PBEsol on r²SCAN+rVV10 geometries gives a freestanding (100)-oriented film of rocksalt MgO (Fm-3m, 8 cation layers thick) (ε_∥ = +2% (biaxial), no surface passivation) (remark: not checked against measurements) an E_surf (mean of both faces, relative to the equally strained crystal) of 1.09 J/m², an energy relative to the bulk rock salt (Fm-3m) phase without strain of 161.1 meV per cation, an energy of the equally strained crystal that it was cut from relative to the bulk rock salt (Fm-3m) phase without strain of 6.0 meV per cation and an absolute difference in E_vac between the top and bottom surfaces of 0.00 eV.
r²SCAN ΔSCF on r²SCAN+rVV10 geometries gives a surface Al atom (bonded to 4 N; 0.8 Å below the surface's top heavy atom; one of 6 alike) of bare AlN(10-10) surface (remark: its lab check passed, but had no case like this; its calibration, in a metal, may not carry over) an Al 2p3/2 binding energy (referenced to the vacuum level, calibrated to one measured line) of 77.14 eV.
harmonic transition-state theory on r²SCAN+rVV10//rev-vdW-DF2 predicts that the reaction Rh(acac)(CO)2* → Rh(acac)(CO)* + CO* on Rh(111) precovered with 5.1 H per nm² (1.57 nm² cell, acac: acetylacetonate) (remark: the same calculation in rev-vdW-DF2 missed its lab check on clean surfaces' barriers; the slab's lower magnetic state isn't used; may be too fast, as any rise to the separated fragments isn't counted) has a lg(k_fwd/s⁻¹) at 200 °C of 10.1, a lg(k_fwd/s⁻¹) at 300 °C of 10.7, a lg(k_fwd/s⁻¹) at 400 °C of 11.0 and a log10 of the reactive uptake coefficient at 300 °C, excluding site blocking by the layer of 0.0.
DFT (r2SCAN) gives Ge impurity at the (10-11) symmetric tilt boundary with [1-210] tilt axis in hexagonal close-packed Ru (on a Ru site at a distance of 2.3 Å from the grain boundary plane, 1 solute atom per 0.66 nm² of boundary) (remark: this method missed its lab check) a segregation energy relative to a substitutional site in bulk Ru (negative = favorable segregation) of -0.19 eV.
DFT (r2SCAN) gives the P42/mnm phase of SnO2 containing 1.7×10²¹ antimony atoms per cm³ in place of 6.25% of its tin atoms (regularly spaced neutral dopants, constrained to the pristine r2SCAN cell) (remark: not checked against measurements) a mean lattice strain Δa/a on cell relaxation of 0.270 %, a relative change in lattice parameter c on relaxing the cell of 0.334 %, a fractional change in lattice spacing normal to c if the supercell were relaxed of 0.237 %, a linear lattice strain per unit dopant concentration of 1.56 Å³ and a calculated lattice-strain component of ΔE_g upon doping of -0.096 eV.
rev-vdW-DF2 predicts that the Mo adatom on Si-precovered tetragonal MoSi2(112) (Si termination plus 7.3 Si adatoms/nm²) (in-plane cell area 1.24 nm²) (remark: the search may have missed a lower arrangement of the layer) has a shortest Mo–Si bond length between adsorbate and surface of 2.48 Å and a shortest adsorbate-surface Mo-Mo bond length of 3.18 Å.
rev-vdW-DF2//r²SCAN+rVV10 gives the reaction Ni* + SiCl4(g) → [1 Si in Ni's place, with 2 Cl adsorbed]* + NiCl2(g) at a top Ni atom (originally bonded to 5 O) on bare NiO(100) surface (surface area of 1.38 nm² per cell) (remark: not checked against measurements) a conversion-step reaction energy (negative = exothermic) of -0.79 eV.
r²SCAN+rVV10 gives the reaction TiCl3* → TiCl2* + Cl* (further dissociation; following TiCl4 → TiCl3* + Cl*; the grafted Ti is bonded to three Mo of the surface) on clean molybdenum (110) surface (A = 1.12 nm² per surface cell) a ΔE_ZPE of activation of 0.00 eV and a difference in zero-point energy between products and reactants (products minus reactants) of 0.01 eV.